Calculated properties

Crystal; Symmetry; System; Method; Remark; Result
reactant complex of the gas-phase reaction Al(CH3CH(CH3)O)(CH3)2 + cyclo[OSiH2OSiH2OSiH2OSiH2] → Al(OSiH2OSiH2OSiH2OSiH2CH3)(CH3CH(CH3)O)(CH3); -; "singlet; second reactant: a molecular model of a siloxane ring of four Si; surface modeled: silica"; ωB97X-D3(BJ); -; "silicon–carbon distance for the bond that the reaction forms 3.92 Å; bond order (Mayer) of the Si–C bond formed on going from reactants to products 0.00"
reaction Co(acac)2* → Co(CH3C(O)CHC(CH2)O)(acac)* + H* on Si-terminated CoSi2(111); -; acac: acetylacetonate; rev-vdW-DF2; this method puts whole depositions too far uphill; ΔE_rxn (species adsorbed separately) -0.42 eV
a-HfO2 with 6.7 OH/nm²; -; reaction O-H* + AlMe2(OiPr) → O-AlMe(OiPr)* + CH4 (first ligand exchange), 1.19 nm² surface cell; r2SCAN+rVV10; one patch of a glass that a learned potential made; "R(H-C) in the transition-state geometry, new bond 1.31 Å; R(Al-O) in the transition-state geometry, new bond 1.80 Å; TS bond length of the O–H bond that is cleaved 1.35 Å; TS bond length of the Al–C bond that is cleaved 2.13 Å; minimum possible magnitude of the imaginary frequency at the saddle point 965 1/cm"
gallium(III) arsenide (GaAs); F-43m; stretched along [110], otherwise unconstrained; DFT-r2SCAN; -; "volume change at 30% tensile strain 8.5 %; volume change at 32.5% tensile strain 7.0 %"
calcium monosilicide (CaSi); Cmcm; Si excess of 0.2 at.%; r2SCAN + dilute-defect thermodynamics; "this method missed its lab check on diffusion in compounds; uses lower magnetic states in which it wasn't relaxed"; "total effective barrier to diffusion via V_Ca in the a direction at 300 °C, formation and migration included 1.52 eV; apparent activation energy of a-axis diffusion by the Ca interstitial mechanism at 300 °C, including defect formation and migration 5.78 eV"
adsorbed SF6 on a hydroxylated rutile SnO2(110) slab with 4.7 terminal OH and 4.7 bridging OH per square nanometre; -; coverage 0.78 × 10¹⁴ cm⁻², molecular state; ωB97M-V//r2SCAN+rVV10; "not checked against measurements; depends on the slab's thickness"; adsorption energy E_ads (negative = exothermic) -0.29 eV
non-crystalline In–Ga–Zn oxide with [In]:[Ga]:[Zn] = 1:2:1; -; O atom (bonded to 2 Ga and 1 Zn at 1.80 to 1.95 Å), quenched, defect-free, sample ID 3; DFT-r2SCAN; "such values missed their lab check; a learned potential made the glass"; "¹⁷O quadrupole coupling constant (C_Q) 5.19 MHz; quadrupolar asymmetry parameter ηQ 0.30"
amorphous phase of InGaZnO4 (3 K/ps quench); -; "O atom (bonded to 1 In and 2 Ga; 2.28 Å from the defect) at an O vacancy (charge 0; the missing O was bonded to 2 In, 1 Ga and 1 Zn; nearest metals Ga at 1.5 Å, Zn at 1.8 Å, In at 2.0 Å, In at 2.5 Å and Zn at 3.3 Å)"; DFT-r2SCAN; "not checked against measurements; a learned potential made the glass; with the core hole its sign may differ"; "initial-state O 1s core-level binding energy shift relative to the O average in the defect-free film -0.18 eV; O 1s binding energy shift without final-state effects, relative to the same atom in the absence of the defect -0.01 eV"
a-Ga-Zn-O (cation ratio Ga:Zn = 1:5); -; "Zn atom (with a share of the trapped electrons; neighbours O at 1.95, 2.08 and 2.09 Å; nearest metal Zn at 2.49 Å; 1.3 Å from the defect) at an O vacancy (charge 0; the missing O was bonded to 1 Ga and 3 Zn; nearest metals Zn at 1.3 Å, Zn at 1.6 Å, Zn at 1.8 Å, Ga at 2.3 Å and Zn at 3.3 Å)"; DFT-r2SCAN; "not checked against measurements; a learned potential made the glass; with the core hole its sign may differ"; "initial-state Zn 1s core-level binding energy shift relative to the Zn average in the defect-free film 0.94 eV; Zn 1s binding energy shift without final-state effects, relative to the same atom in the absence of the defect 0.91 eV"
Ge-H oxidation in GeH(SiH3)2-H (SiGe model cluster) by CH3COOOH(aq); -; one-step oxidation, [etchant] = 1 M, 3 extra explicit H2O; ωB97M-V/SMD//B3LYP-D4; "this method missed its lab check; the change with temperature is unreliable; B3LYP-D4 and ωB97M-V disagree, so the saddle may be misplaced; probably too high, as this functional overestimates saddles with a long O-O bond; ωB97M-V's barriers for Ge and SiGe are far above those from measured etch rates"; "ΔG‡ at 80 °C (maximum rise in G from the reactants or any prior minimum) 140.9 kJ/mol; log10(k_Eyring/s⁻¹) per bond at 80 °C with 1 mol/L etchant -8.0"
a-Si3N4 with 4.3 NH2/nm² and 4.3 NH/nm²; -; "reaction [C2H3O2]* + HfCp2Cl2 → Cl* + [C2H3O2]Hf(C5H5)2Cl (HfCp2Cl2 = dichlorobis(cyclopentadienyl)hafnium) at a full inhibitor layer of acetic acid (bound by AcOH + NH2* → C2H3O2* + NH3; 4.3 per nm²), 1.16 nm² supercell"; optB88-vdW//r2SCAN+rVV10; "not checked against measurements; from a constrained structure, not a true saddle; its edge-sharing tetrahedra may be unusually reactive; one patch of a glass that a learned potential made; the slab has a lower form"; "apparent barrier (transition state vs. separated reactants) 1.35 eV; Ea from the adsorbed state 2.47 eV"
gas-phase SeO2 fragmenting into SeO and atomic oxygen; -; -; ωB97M-V//ωB97X-D3(BJ); not checked against measurements; 0 K bond dissociation energy 3.97 eV
rutile-type TiO2 with 4 Te substituted for Ti per 8 formula units; -; one quasi-random cell, stress-free, space group P1, the ideal rutile cell's axes a ≤ b, single domain at 0 K and fixed strain; DFT (LDA); "the same calculation in r2SCAN+rVV10 missed its lab check; functionals give different forms of the rutile cell; the cell is polar, so this may be a frozen ferroelectric's response; undoped rutile TiO2 comes out much too soft"; "minimum eigenvalue of the total (electronic + ionic) dielectric tensor 24.2; intermediate principal value of the static permittivity tensor 39.6; largest principal zero-frequency dielectric constant 65.4"
dititanium nitride (Ti2N); P4_2/mnm; interstitial Li (Li_i); RPBE on r2SCAN geometries; not checked against measurements; E_sol(Li) vs. bulk Li 3.48 eV
gaseous ZnMe(CH2Ph)⁻; -; doublet, anion of: (benzyl)(methyl)zinc; ωB97X-D3(BJ); the ion is at best metastable; zero-point energy correction 4.115 eV
silanol-terminated SiO2(101) in the α-cristobalite structure, αOH = 4.9 OH/nm² (single silanols only); -; "reaction O-Ru(C5H5)* + N2H4 → O-Ru(NHNH2)* + CpH (co-reactant's ligand exchange; following O-H* + RuCp2 → O-Ru(C5H5)* + CpH; the grafted Ru is bonded to one O and one OH of the surface), 1.63 nm² surface cell"; r2SCAN+rVV10; -; "zero-point energy correction to the activation energy from the adsorbed state -0.18 eV; ZPE(TS) − ZPE(separated reactants) -0.06 eV; ZPE shift of the initial-state adsorption energy (before reaction) 0.12 eV; change in the reaction energy on including ZPE, for separated reactants going to separated products -0.06 eV"